GGA-PBEsol predicts that the (101) Au1 Ir2 Zn3 surface in P4/mmm (11.6 Å thin film) has a surface energy σ of 2.01 J m-2.

DFT-LDA gives a sheet of Ca1 Cl4 Mn1 in P2/m (2 ML) a net spin moment of 0.83 Bohr magnetons per atom.